DFT results

At the r²SCAN+D3(BJ)-ATM level, a neutral N vacancy (next to 3 Al and 1 In) in InAl3N4 [Amm2] (32-atom cell, from the pure elements) shows a defect formation energy of 4.40 eV.
At the r²SCANh level, Zn3CdCsAs3 [Pmm2, #25] shows a computed width of the largest electronic gap close to EF of 0.746 eV and a computed gap between the highest occupied and lowest unoccupied levels of 0.746 eV.
At the DFT (r2SCAN) level, the (101) surface of aluminum antimonide (AlSb) [P4_2/mnm, #136] (11.3 Å slab) shows an ionization energy of 5.15 eV. Measurements on AlSb (phase not stated) find an ionisation energy of 5.22 eV (photothreshold).
According to HISS, a CoBa2B2O6(010) slab [C2/m, #12] (7.9 Å slab) (remark: not the ground state) has a max. atomic spin moment ms of 2.713 μ_B.
At the DFT (PBEsol) level, the Br_i⁰ defect in TlYGeBr6 [P312, #149] (27-atom supercell) (remark: doubtful) shows a net magnetic moment of the simulation cell (spin only) of 0.500 μ_B and a max. atomic spin moment ms of 0.106 μ_B.
At the BEEF-vdW level, the (100) surface of bismuth oxyselenide (Bi2O2Se) [C2/c, #15] (16.5 Å slab) shows an ionization energy of 4.70 eV. Experiment gives Bi2O2Se (I4/mmm) an ionisation energy of 5.1 eV (n-type, valence band level).
At the DFT (r2SCAN) level, CrMo5W2N8 [P3m1, #156] shows a density of states within about 0.4 eV of the Fermi energy of 0.449 states/eV per atom.
At the DFT (LDA) level, an ordered TlCl0.6Br0.4(010) slab [C2/m, #12] (4.4 Å slab) shows a computed min. direct gap of 3.463 eV.
At the DFT (r2SCAN) level, Mg substituting for Sc (11-fold site) in Sc4Pt2Zn [R-3m] (1 in 16) shows an a of 4.619 Å, a lattice constant c of 22.22 Å, a ⟨dNN⟩ (dopant site, 11-fold coordination) of 3.011 Å and a relative change in volume per atom of -0.588 %.
At the MACE-MPA-0 (machine-learned potential) level, a neutral V vacancy (site 2 of 2) in V2NbMoTe8 [Pmm2] (24-atom cell, from the pure elements) (remark: doubtful: it includes the strain energy of another functional's geometry) shows a defect formation energy of 1.80 eV.
According to DFT (PBEsol), the (100) surface of KCuFCl2 [I4/mcm] (10.5 Å film) has a work function φ of 6.49 eV.
At the r²SCAN+SOC level, the Sc_i⁰ defect in Rh5Sc2P2 [P4/mmm, #123] (36-atom supercell) shows a density of states within about 0.4 eV of the Fermi energy of 0.466 states/eV per atom.
At the v2-sregTM level, the V_Sb⁰ defect in Ti5Ge2Sb [I4/mcm, #140] (32-atom supercell) shows a density of states within about 0.4 eV of the Fermi energy of 1.128 states/eV per atom.
According to WC, Ge4RuP4 [P1, #1] (remark: doubtful: it includes the strain energy of another functional's geometry) has a formation energy per atom of -0.26 eV per atom.
According to DFT (r2SCAN), B substituting for Ge (site 5 of 6) in GeS2 [Pc] (1 in 12) has a net magnetic moment of the simulation cell (spin only) of 1 μ_B and a max. atomic spin moment ms of 0.209 μ_B.
According to optPBE-vdW, a Pb6STe5(10-10) slab [P-3m1, #164] (3.9 Å slab) has an electron affinity χ of 4.24 eV.